First-principles data

r²SCAN predicts that ordered Hf$_{0.75}$Zr$_{0.25}$O$_{2}$ [P-4m2] (ε$_{biax}$ = -0.75% in the (100) plane) has a strain-induced change in total energy of 1.198 meV per atom and a mean biaxial stress (tension positive) of -2.327 GPa.
HSE gives Rb3KI4 [Cmmm] a ΔH$_{f}$ of -1.70 eV/atom.
Stillinger-Weber (force field) gives Cd$_{3}$STe$_{2}$ [Imm2] (remark: without LO-TO splitting) a highest Γ-point phonon frequency of 350 cm-1.
PET-OMAD-S (machine-learned potential) gives Cd$_{2}$ZnS$_{2}$Te [Imm2] a V/N of 25.7 Å³/atom.
HSE predicts that Ti$_{2}$W$_{2}$CN [I-4m2] has a density of states N(E) averaged over approximately E$_{F}$ ± 0.2 eV of 0.535 states/eV per atom.
GGA-PBEsol gives Na$_{2}$InGaSe$_{4}$ [I-4] (at 0.5 GPa) (remark: without LO-TO splitting) a highest Γ-point phonon frequency of 253 cm-1.
r²SCAN+SOC gives Ti$_{3}$In [P4/mmm] a density of states N(E) averaged over approximately E$_{F}$ ± 0.2 eV of 1.294 states/eV per atom and a Fermi-surface average of v$_{F}$ of 2.446 10⁵ m/s.
r²SCAN gives ZrTaTiSi$_{6}$ [P2] an EPC constant λ of 0.272 and an electron MFP at 300 K of 13.93 nm.
MACE-MPA-0 (machine-learned potential) gives ordered AlP$_{0.4}$As$_{0.6}$ [I-4m2] a ΔH$_{f}$ of -0.54 eV/atom.
HSE gives Mg$_{2}$CdZnSe$_{4}$ [R3m] a lowest optical-branch frequency at the BZ center (negative for an imaginary mode) of 32.33 cm-1.
HSE predicts that Sr$_{2}$PtH$_{4}$ [I4/mmm] (ε$_{biax}$ = +2% in the (001) plane) has a lowest optical-branch frequency at the BZ center (negative for an imaginary mode) of 76.18 cm-1.
LDA predicts that SrGaP [P4/nmm] has a V/N of 25.3 Å³/atom.
GGA-PBEsol predicts that MgBePH [P3m1] has a V/N of 11.8 Å³/atom.
r²SCAN predicts that FeAuNi [I4mm] has a density of states N(E) averaged over approximately E$_{F}$ ± 0.2 eV of 0.779 states/eV per atom, a Fermi-surface average of v$_{F}$ of 3.512 10⁵ m/s, a degree of spin polarisation around E$_{F}$ of -70.20 % and a maximum site-projected spin moment of 3.174 μB.
HSE predicts that Zn2Ga2O5 [R3m] (+3% biaxial strain in the (10-10) plane, other dimensions held) has a lowest optical-branch frequency at the BZ center (negative for an imaginary mode) of 59.72 cm-1.
SCAN+rVV10 gives Dy$_{2}$CuAu [Fm-3m] a calculated band gap of 0.00 eV.